bare TiN(100), C atom (bonded to 3 H and C) of intact adsorbed Pt(MeCp)Me3, coverage 0.86 per nm² / PBEsol ΔSCF on r2SCAN+rVV10 geometries (remark: its lab check passed, but had no case like this; partly dissociated, with a bond stretched by over 18%) / binding energy E_b of the carbon 1s level with respect to the Fermi energy after calibration to one experimental line 285.62 eV
α-cristobalite SiO2(101) with 4.9 Q³ silanols/nm², C atom (bonded to 2 H, and to O and Si of the surface) of intact adsorbed CH2, surface coverage 0.61 nm⁻² / PBEsol ΔSCF on r2SCAN+rVV10 geometries (remark: its lab check passed, but had no case like this; at best metastable, as a reacted form is lower) / BE(C 1s) relative to E_vac of the surface prior to adsorption (single-line experimental calibration) 291.30 eV
hydroxylated monoclinic HfO2(-111), with 2.3 terminal OH and 2.3 bridging OH per nm², C atom (in C3H9HfNO; bonded to 3 H and C) of the adsorbed product of the step (O)2Hf(NEtMe)2* + H2O → (O)2Hf(NEtMe)(OH)* + HNEtMe (earlier: Hf(NEtMe)4 binds at O-H and loses NEtMe as HNEtMe, then the grafted group loses NEtMe as HNEtMe to another O-H), coverage 0.76 per nm² / PBEsol ΔSCF on r2SCAN+rVV10 geometries (remark: its lab check passed, but had no case like this; the product may have lower forms) / BE(C 1s) relative to E_vac of the surface prior to adsorption (single-line experimental calibration) 290.11 eV
hydroxylated w-ZnO(0001) with a bridging OH coverage of 5.6 nm⁻², C atom (in C2H5S; bonded to 3 H and C) of the adsorbed product of the step OH* + EtSH → SEt* + H2O, surface coverage 0.92 nm⁻² / HSE06 ΔSCF on r2SCAN+rVV10 geometries (remark: its lab check passed, but had no case like this; the slab has an unscreened polarization field; the slab's own field lowers the top's lines by roughly 0.2 eV against the substrate's; the product may have lower forms) / BE(C 1s) relative to E_vac of the surface prior to adsorption (single-line experimental calibration) 288.86 eV
bare Ru(0001), C atom (bonded to 2 H and C, and to 2 Ru of the surface) of intact adsorbed (2,4-dimethylpentadienyl)(ethylcyclopentadienyl)ruthenium, coverage 0.99 per nm² / r2SCAN ΔSCF on r2SCAN+rVV10 geometries (remark: its lab check passed, but had no case like this; partly dissociated, with a bond stretched by over 18%) / binding energy E_b of the carbon 1s level with respect to the Fermi energy after calibration to one experimental line 284.33 eV
dimerized Si(100) (2×1) with a monolayer of H, one on each dimer atom, C atom (in CH3; bonded to 3 H, and to Si of the surface) of reacted GaMe3 (split into C2H6Ga (on Si) and CH3 (on Si)), surface coverage 0.85 nm⁻² / HSE06 ΔSCF on r2SCAN+rVV10 geometries (remark: its lab check passed, but had no case like this; other products may be lower) / BE(C 1s) relative to E_vac of the surface prior to adsorption (single-line experimental calibration) 289.10 eV
p(2×1)-O/Mo(110) (0.5 ML, threefold hollow), C atom (in C5H7O2; bonded to 3 H and C; one of 2 alike) of reacted acetylacetone (enol) (split into C5H7O2 (on Mo) and H (on Mo)), surface coverage 0.89 nm⁻² / r2SCAN ΔSCF on r2SCAN+rVV10 geometries (remark: its lab check passed, but had no case like this; other products may be lower) / binding energy E_b of the carbon 1s level with respect to the Fermi energy after calibration to one experimental line 285.22 eV
Ir(111)-(2×2) with 0.25 ML of O in fcc sites, C atom (in C3H5O; bonded to 3 H and C) of reacted EtCOOH (split into C3H5O (on Ir and O) and OH (on Ir)), surface coverage 0.98 nm⁻² / PBEsol ΔSCF on r2SCAN+rVV10 geometries (remark: its lab check passed, but had no case like this; other products may be lower; the hole is probably overscreened in this small cell) / binding energy E_b of the carbon 1s level with respect to the Fermi energy after calibration to one experimental line 284.40 eV
HfO2 on InGa3Zn2O8 (both amorphous), added C atom (bonded to 1 H at 1.10 Å, 2 O at 1.39 to 1.42 Å and 1 Ga at 2.04 Å; 0.9 Å into the amorphous InGa3Zn2O8 from the interface) at C on O's site with added H (charge +3; 0.7 Å into the amorphous InGa3Zn2O8 from the interface) in a stack / PBEsol ΔSCF on HSE06 geometries (remark: atoms' shifts narrowly missed their lab check; one small model of the interface; includes a wider rearrangement of the stack; atoms move off their sites; a lower structure may be missing) / C 1s BE vs. amorphous InGa3Zn2O8 VBM (calibrated to one measured line) 285.26 eV
bare RuAl(110) surface, C atom (bonded to H and 2 C, and to 2 Ru of the surface; one of 2 alike) of intact adsorbed MgCp2, surface coverage 1.00 nm⁻² / PBEsol ΔSCF on r2SCAN+rVV10 geometries (remark: its lab check passed, but had no case like this; partly dissociated, with a bond stretched by over 18%; at best metastable, as a reacted form is lower) / binding energy E_b of the carbon 1s level with respect to the Fermi energy after calibration to one experimental line 284.77 eV
bare (0001) surface of α-Al2O3, C atom (bonded to 3 H and C; C-C 1.49 Å) of intact adsorbed acetone, surface coverage 0.73 nm⁻² / r2SCAN ΔSCF on r2SCAN+rVV10 geometries (remark: less sure, as electrons probably drifted into a level that the hole pulls down) / BE(C 1s) relative to E_vac of the surface prior to adsorption (single-line experimental calibration) 291.75 eV